Calculated properties

calcium tantalum oxide (Ca4Ta2O9) (P-3c1, No. 165) by r2SCAN -> mass per unit volume 5.48 g/cm^3, formation energy with respect to competing phases 16 meV/atom, atomization energy per atom 6.65 eV atom⁻¹
Ti5CN3 (R3m) by r2SCAN -> mass per unit volume 5.08 g/cm^3, formation energy with respect to competing phases 76 meV/atom, atomization energy per atom 6.59 eV atom⁻¹, DOS at the Fermi level 0.33 per eV per atom
Li3CuHgZnSnSiS8 (P1) by r2SCAN -> mass per unit volume 3.77 g/cm^3, formation energy with respect to competing phases 11 meV/atom, atomization energy per atom 3.53 eV atom⁻¹
TlBO2 (R-3, No. 148) by r2SCAN -> mass per unit volume 6.03 g/cm^3, atomization energy per atom 5.41 eV atom⁻¹
W3CoB3 (Cmcm) by r2SCAN -> mass per unit volume 14.95 g/cm^3, formation energy with respect to competing phases -12 meV/atom, atomization energy per atom 7.16 eV atom⁻¹, DOS at the Fermi level 0.38 per eV per atom
Co2Zn3 intermetallic (P4132, No. 213) by r2SCAN -> mass per unit volume 8.40 g/cm^3, formation energy with respect to competing phases -23 meV/atom, atomization energy per atom 2.84 eV atom⁻¹, DOS at the Fermi level 0.46 per eV per atom
CeCoGa intermetallic (Pnma, No. 62) by r2SCAN -> mass per unit volume 8.31 g/cm^3, formation energy with respect to competing phases 93 meV/atom, atomization energy per atom 4.28 eV atom⁻¹, DOS at the Fermi level 0.55 per eV per atom
scandium thorium nitride (Sc9ThN10) (Cmmm, No. 65) by r2SCAN -> mass per unit volume 5.30 g/cm^3, formation energy with respect to competing phases 71 meV/atom, atomization energy per atom 6.57 eV atom⁻¹, DOS at the Fermi level 0.11 per eV per atom
Ni6SnSb (P4/mmm) by r2SCAN -> mass per unit volume 9.76 g/cm^3, formation energy with respect to competing phases 64 meV/atom, atomization energy per atom 4.26 eV atom⁻¹, DOS at the Fermi level 0.66 per eV per atom
calcium iron oxide (Ca2Fe2O5) (Pbam, No. 55) by r2SCAN+U -> mass per unit volume 4.21 g/cm^3, formation energy with respect to competing phases 40 meV/atom [observed: Ca2Fe2O5 (Pnma): density 4 g/cm³]
LiAl2PN4 (Pmn21) by r2SCAN+rVV10 -> mass per unit volume 3.12 g/cm^3, atomization energy per atom 5.35 eV atom⁻¹
Mn3Co3Bi2 (P-6m2) by r2SCAN -> mass per unit volume 9.14 g/cm^3, formation energy with respect to competing phases 323 meV/atom, atomization energy per atom 3.37 eV atom⁻¹, DOS at the Fermi level 0.35 per eV per atom
Ba3Sc2Te2O12 (Pn-3m, No. 224) by r2SCAN -> mass per unit volume 5.90 g/cm^3, atomization energy per atom 5.39 eV atom⁻¹
BeCo3Al8O16 (P63mc) by r2SCAN+U -> mass per unit volume 4.23 g/cm^3, formation energy with respect to competing phases 8 meV/atom
barium tantalum fluoride (BaTaF6) (R-3, No. 148) by r2SCAN -> mass per unit volume 6.06 g/cm^3, formation energy with respect to competing phases 123 meV/atom, atomization energy per atom 5.57 eV atom⁻¹
RbKU2O6 (Fm-3m) by r2SCAN -> mass per unit volume 7.18 g/cm^3, formation energy with respect to competing phases 1 meV/atom, atomization energy per atom 6.15 eV atom⁻¹